According to PBE, ordered W0.5Mo0.5 in #65 has a density of states within about 0.2 eV of the Fermi energy of 0.537 states/eV per atom and a ⟨vF⟩ of 7.568 10⁵ m/s.
According to PBEsol, ordered CdS0.8Se0.2 in #44 has a longest Se bond length in the first coordination shell of 2.627 Å.